DFT results

chlorinated α-Al2O3(0001), with 5.1 terminal Cl and 5.1 bridging OH per nm², band of the bend of OH bonded to three Al (mixed with the antisymmetric Al-O stretch of OH bonded to three Al; the lower in wavenumber of 2 such; 7 modes per cell), slab model with a cell area of 1.4 nm² by r²SCAN+rVV10 (remark: such values missed their lab check in r2SCAN+rVV10; less sure, as it couples to atoms that were held) → ω_harm (lowest mode of the band) 687 cm⁻¹, harmonic frequency ω of the band's highest-frequency mode 725 cm⁻¹
alpha-cristobalite SiO2 (101) surface carrying 4.9 × 10¹⁴ single silanols/cm², band of the antisymmetric deformation of CH3 bonded to Si (6 modes per cell) at the reacting site before the step O-SiMe3* + SiH2Cl2 → O-SiH2Cl* + SiMe3Cl (earlier: SiMe3(NMe2) binds at O-H and loses NMe2 as HNMe2), slab model with a cell area of 1.6 nm² by r²SCAN+rVV10 (remark: such values missed their lab check in r2SCAN+rVV10) → ω_harm (lowest mode of the band) 1434 cm⁻¹, harmonic frequency ω of the band's highest-frequency mode 1465 cm⁻¹, ω_harm for an E-field along the surface normal 1460 cm⁻¹, harmonic vibrational frequency (E ∥ surface) 1449 cm⁻¹
otherwise hydrogen-terminated Si(111) surface, band of the antisymmetric Ge-H stretch of GeH3 bonded to Si (4 modes per cell) at the reacting site after the step Ge2H6(g) → GeH3* + GeH3* (at two neighbouring top atoms (bare Si and bare Si)), slab model with a cell area of 1.2 nm² by r²SCAN+rVV10 (remark: the product may have lower forms) → ω_harm (lowest mode of the band) 2138 cm⁻¹, harmonic frequency ω of the band's highest-frequency mode 2148 cm⁻¹
β-Si3N4(0001) (NH2: 6.0 nm⁻², NH: 6.0 nm⁻²), band of the Si-N stretch of NH2 bonded to Si (mixed with the antisymmetric Si-N stretch of NH bonded to two Si; 3 modes per cell) at the reacting site after the step N-H* + N-Hf(NH2)3* → (N)2Hf(NH2)2* + NH3 (earlier: HfCl4 binds at N-H and loses Cl as HCl, then NH3 replaces the grafted group's Cl with NH2, releasing HCl (three times)), slab model with a cell area of 1.5 nm² by r²SCAN+rVV10 (remark: such values missed their lab check in r2SCAN+rVV10; the product may have lower forms; less sure, as it couples to atoms that were held) → ω_harm (lowest mode of the band) 849 cm⁻¹, harmonic frequency ω of the band's highest-frequency mode 866 cm⁻¹, ω_harm for an E-field along the surface normal 852 cm⁻¹, harmonic vibrational frequency (E ∥ surface) 857 cm⁻¹
clean Al(111), band of the Hf-N stretch of N bonded to two C and Hf (mixed with the rock of CH3 bonded to N; 2 modes per cell) at the reacting site after the step Hf(NMe2)4 → Hf(NMe2)3* + NMe2*, slab model with a cell area of 1.1 nm² by r²SCAN+rVV10 (remark: such values missed their lab check in r2SCAN+rVV10; the product may have lower forms) → ω_harm (lowest mode of the band) 527 cm⁻¹, harmonic frequency ω of the band's highest-frequency mode 537 cm⁻¹